{"formula": "Sn2GeSi", "sg": "Pm", "case": "neutral Ge-on-Si antisite (next to 1 Ge and 3 Sn), 24-atom cell", "xc": "DFT-LDA", "electronic DOS in a window of about ±0.4 eV centered on the Fermi energy [states/eV per atom]": 0.085}
{"formula": "Ga4P3Sb", "sg": "R3m, No. 160", "case": "neutral missing P atom (v_P) (site 2 of 3), calculated in a cell of 32 atoms", "xc": "r2SCAN meta-GGA", "remark": "doubtful", "total spin magnetic moment of the cell [μB]": 0.328, "maximum spin magnetic moment on a single atom [μB]": 0.035}
{"formula": "(11-20) Nb2WTiC4 surface", "sg": "R3m, No. 160", "case": "6.2 Å slab", "xc": "r2SCAN meta-GGA", "work function Φ [eV]": 3.98}
{"formula": "(11-20) BaMg2Zn2Ge2 surface", "sg": "R-3m, No. 166", "case": "6.7 Å slab", "xc": "DFT (PBEsol)", "electronic DOS in a window of about ±0.2 eV centered on the Fermi energy [states/eV per atom]": 0.247}
{"formula": "IrCo2NiGa4", "sg": "R-3m", "case": "(11-20) surface, 6.2 Å film", "xc": "HSE06 hybrid DFT", "electronic DOS in a window of about ±0.2 eV centered on the Fermi energy [states/eV per atom]": 0.271, "spin polarization near the Fermi level [%]": 9.51, "maximum spin magnetic moment on a single atom [μB]": 1.853}
{"formula": "RaCd2As2", "sg": "P-3m1, No. 164", "xc": "DFT (PBEsol)", "G_Hill [GPa]": 26.49, "isotropic Young's modulus in the Voigt–Reuss–Hill (VRH) scheme [GPa]": 67.54, "elastic constant C11 [GPa]": 92.01, "elastic constant C12 [GPa]": 29.51, "elastic constant C13 [GPa]": 29.82, "elastic constant C33 [GPa]": 88.16}
{"formula": "(001) barium titanium oxide surface", "sg": "C2/m, No. 12", "case": "12.1 Å slab", "xc": "MACE-MPA-0 (machine-learned potential)", "E_surf [J/m²]": 0.71}
{"formula": "(11-20) CrAlF6 surface", "sg": "R-3, No. 148", "case": "7.4 Å slab", "xc": "r²SCAN+rVV10", "ionization energy [eV]": 8.43}
{"formula": "aluminium selenide", "sg": "I4_1md, No. 109", "case": "neutral missing Al atom (v_Al), 30-atom cell, Al-rich growth conditions", "xc": "r2SCAN meta-GGA", "formation energy [eV]": 3.87}
{"formula": "Pb2TiNbO6", "sg": "Fm-3m", "xc": "DFT (PBEsol)", "electronic DOS in a window of about ±0.4 eV centered on the Fermi energy [states/eV per atom]": 0.266}
{"formula": "Nb2Sn2Te5SSe2", "sg": "Cm, No. 8", "xc": "HSE03", "calculated energy band gap [eV]": 0.00}
{"formula": "Ti2SiGe3", "sg": "C222, No. 21", "case": "neutral missing Ge atom (v_Ge) (10-fold site), calculated in a cell of 36 atoms", "xc": "r²SCAN+rVV10", "electronic DOS in a window of about ±0.4 eV centered on the Fermi energy [states/eV per atom]": 0.444}
{"formula": "MnW3Fe2B4", "sg": "Amm2, No. 38", "xc": "TM", "electronic DOS in a window of about ±0.4 eV centered on the Fermi energy [states/eV per atom]": 0.499, "spin polarization near the Fermi level [%]": -9.18, "maximum spin magnetic moment on a single atom [μB]": 2.190}
{"formula": "(001) Ti5Ru6Al surface", "sg": "Immm, No. 71", "case": "19.3 Å slab", "xc": "r2SCAN meta-GGA", "work function Φ [eV]": 4.61}
{"formula": "Rb4CdP2", "sg": "R-3m", "case": "Si substituting for P, 1 in 8", "xc": "DD-RSH-CAM", "remark": "doubtful", "calculated largest energy gap near the Fermi level [eV]": 1.236, "calculated occupied-unoccupied gap [eV]": 1.236}
{"formula": "Ti4SiC2S", "sg": "P-6m2, No. 187", "case": "neutral missing S atom (v_S), calculated in a cell of 32 atoms", "xc": "HSE06 hybrid DFT", "electronic DOS in a window of about ±0.4 eV centered on the Fermi energy [states/eV per atom]": 0.326}